Crystal & Space group & Case & Functional & Largest local magnetic moment (spin contribution) [Bohr magnetons] \\
\hline
Cs2AgNbSe4 & Fddd & Ti incorporated on the Nb sublattice, 1 in 4 & r2SCAN+D3(BJ)-ATM & 0.111 \\
Ba2TiMnSe6 & - & (10-10) film, about 12 Å thick, with Te for the outermost Se & HSE & 3.626 \\
Li3UO4 & I4/mmm & - & GGA-PBEsol & 0.782 \\
MnAuCuAl & F-43m & - & r²SCAN & 3.758 \\